ωB97M-V/SMD//B3LYP-D4 run on first transition state in the aqueous cleavage of the Si-Si bond of SiF3-SiF3 (a cluster model of silicon) by water, 3 further explicit waters, in pure water, associative path; at this point: 2 Si-O bonds form finished: Si-Si Wiberg bond order (bond to the leaving group) = 0.84, IAO charge on the central Si atom = 1.61 e, IAO charge on the leaving Si = 1.62 e
ωB97M-V/SMD//B3LYP-D4 run on second TS for breaking the Si-Si bond of SiH(SiH3)2-SiH3 (model cluster for silicon) by HF2⁻ in water, no further explicit waters, etchant at 1 mol/L, direct path with no adduct; at this point: H transfer finished: Si-Si Wiberg bond order (bond to the leaving group) = 0.04, IAO charge on the central Si atom = 0.70 e, IAO charge on the leaving Si = 0.05 e
ωB97M-V/SMD//B3LYP-D4 run on aqueous SiF3-SiH2CH3, before any attack on the bond shown by the dash finished: Si-Si Wiberg bond order (bond to the leaving group) = 0.92, IAO charge on the central Si atom = 1.68 e, IAO charge on the leaving Si = 0.59 e, HOMO energy = -10.921 eV, lowest unoccupied MO energy (orbital may be spatially diffuse) = 0.886 eV
ωB97M-V/SMD//B3LYP-D4 run on intermediate in the aqueous oxidation of the Si-Si bond of SiF3-Si(SiH3)2GeH3 (a cluster model of SiGe) by HO2⁻, 3 further explicit waters, etchant at 1 mol/L, multistep oxidation; at this point: adduct finished: Si-Si Wiberg bond order (bond to the leaving group) = 0.82, IAO charge on the central Si atom = 1.70 e, IAO charge on the leaving Si = -0.23 e, Wiberg index of the Si–O bond just formed = 0.55
ωB97M-V/SMD//B3LYP-D4 run on the third transition state in the aqueous cleavage of the Si-Si bond of SiH2(NH2)-SiH3 (a cluster model of silicon-rich nitride) by HF, 3 further explicit waters, etchant at 1 mol/L, associative path; at this point: Si-Si breaks finished: Si-Si Wiberg bond order (bond to the leaving group) = 0.21, IAO charge on the central Si atom = 1.31 e, IAO charge on the leaving Si = -0.25 e
ωB97M-V/SMD//B3LYP-D4 run on the first intermediate in the aqueous cleavage of the Si-Si bond of Si(OH)3-Si(GeH3)3 (a cluster model of SiGe) by OH⁻, 3 further explicit waters, etchant at 1 mol/L, associative path; at this point: adduct finished: Si-Si Wiberg bond order (bond to the leaving group) = 0.79, IAO charge on the central Si atom = 1.59 e, IAO charge on the leaving Si = -0.16 e
ωB97M-V/SMD//B3LYP-D4 run on intermediate in the aqueous oxidation of the Si-Si bond of Si(OH)F-Si on an edge of a ten-atom cage cut from silicon and capped with H, as on a (100) face (a cluster model of silicon) by H2O2 with F⁻, 3 further explicit waters, etchant at 1 mol/L, its parts already together, multistep oxidation; at this point: adduct finished: Si-Si Wiberg bond order (bond to the leaving group) = 0.85, IAO charge on the central Si atom = 1.20 e, IAO charge on the leaving Si = -0.04 e
ωB97M-V/SMD//B3LYP-D4 run on first transition state in the aqueous cleavage of the Si-Si bond of SiH(OH)-Si on an edge of a ten-atom cage cut from silicon and capped with H, as on a (100) face (a cluster model of silicon) by HF2⁻ with NH4⁺, 3 further explicit waters, etchant at 1 mol/L, its parts already together, associative path; at this point: Si-F forms and 2 H transfers finished: Si-Si Wiberg bond order (bond to the leaving group) = 0.94, IAO charge on the central Si atom = 0.74 e, IAO charge on the leaving Si = 0.00 e, Wiberg bond order (WBO) of the forming silicon–fluorine bond = 0.16
ωB97M-V/SMD//B3LYP-D4 run on the first transition state in the aqueous cleavage of the Si-Si bond of Si(OH)2-Si on an edge of a ten-atom cage cut from silicon and capped with H, as on a (100) face (a cluster model of silicon) by HF with H3O⁺, 3 further explicit waters, etchant at 1 mol/L, its parts already together, associative path; at this point: Si-F forms and 2 H transfers finished: Si-Si Wiberg bond order (bond to the leaving group) = 0.92, IAO charge on the central Si atom = 1.18 e, IAO charge on the leaving Si = -0.02 e, Wiberg bond order (WBO) of the forming silicon–fluorine bond = 0.22
ωB97M-V/SMD//B3LYP-D4 run on the second intermediate in the aqueous cleavage of the Si-Si bond of SiH(SiH3)2-SiH3 (a cluster model of silicon) by OH⁻, no further explicit waters, etchant at 1 mol/L, associative path; at this point: with the bond broken and a new group on the center finished: Si-Si Wiberg bond order (bond to the leaving group) = 0.04, IAO charge on the central Si atom = 0.69 e, IAO charge on the leaving Si = -0.27 e, Wiberg index of the Si–O bond just formed = 0.76
ωB97M-V/SMD//B3LYP-D4 run on third transition state in the aqueous cleavage of the Si-Si bond of SiHF-Si on an edge of a ten-atom cage cut from silicon and capped with H, as on a (100) face (a cluster model of silicon) by NH2O⁻, 3 further explicit waters, etchant at 1 mol/L, associative path; at this point: Si-Si breaks finished: Si-Si Wiberg bond order (bond to the leaving group) = 0.55, IAO charge on the central Si atom = 1.15 e, IAO charge on the leaving Si = -0.19 e
ωB97M-V/SMD//B3LYP-D4 run on first transition state in the aqueous cleavage of the Si-Si bond of Si(OH)3-Si(GeH3)3 (a cluster model of SiGe) by HF, 3 further explicit waters, etchant at 1 mol/L, associative path; at this point: Si-F forms and H transfer finished: Si-Si Wiberg bond order (bond to the leaving group) = 0.86, IAO charge on the central Si atom = 1.58 e, IAO charge on the leaving Si = -0.12 e, Wiberg bond order (WBO) of the forming silicon–fluorine bond = 0.20
ωB97M-V/SMD//B3LYP-D4 run on the third intermediate in the aqueous oxidation of the Si-Si bond of SiF3-SiF3 (a cluster model of silicon) by H2O2, 3 further explicit waters, etchant at 1 mol/L, multistep oxidation; at this point: adduct finished: Si-Si Wiberg bond order (bond to the leaving group) = 0.80, IAO charge on the central Si atom = 1.63 e, IAO charge on the leaving Si = 1.56 e, Wiberg index of the Si–O bond just formed = 0.68
ωB97M-V/SMD//B3LYP-D4 run on first transition state in the aqueous cleavage of the Si-Si bond of Si(OH)2-Si on an edge of a ten-atom cage cut from silicon and capped with H, as on a (100) face (a cluster model of silicon) by NH2O⁻, 3 further explicit waters, etchant at 1 mol/L, associative path; at this point: Si-O forms finished: Si-Si Wiberg bond order (bond to the leaving group) = 0.87, IAO charge on the central Si atom = 1.17 e, IAO charge on the leaving Si = -0.05 e, Wiberg bond order (WBO) of the forming silicon–oxygen bond = 0.15
ωB97M-V/SMD//B3LYP-D4 run on intermediate in the aqueous cleavage of the Si-Si bond of SiH(SiH3)2-SiH3 (a cluster model of silicon) by HF2⁻, 4 further explicit waters, etchant at 1 mol/L, associative path; at this point: adduct finished: Si-Si Wiberg bond order (bond to the leaving group) = 0.97, IAO charge on the central Si atom = 0.33 e, IAO charge on the leaving Si = 0.35 e, Wiberg index of the Si–F bond just formed = 0.24
ωB97M-V/SMD//B3LYP-D4 run on transition state 2 for oxidative attack of aqueous H2O2 on the Si-Si bond of the Si model cluster SiH2(SiH3)-SiH3, 2 further explicit waters, etchant at 1 mol/L, multistep oxidation; at this point: Si-O forms, Si-Si breaks and O-O breaks finished: Si-Si Wiberg bond order (bond to the leaving group) = 0.85, IAO charge on the central Si atom = 0.16 e, IAO charge on the leaving Si = 0.59 e, Wiberg bond order (WBO) of the forming silicon–oxygen bond = 0.10
ωB97M-V/SMD//B3LYP-D4 run on the first intermediate in the aqueous cleavage of the Si-Si bond of Si(OH)3-Si(SiH3)3 (a cluster model of silicon) by water, 3 further explicit waters, in pure water, associative path; at this point: adduct finished: Si-Si Wiberg bond order (bond to the leaving group) = 0.84, IAO charge on the central Si atom = 1.56 e, IAO charge on the leaving Si = -0.28 e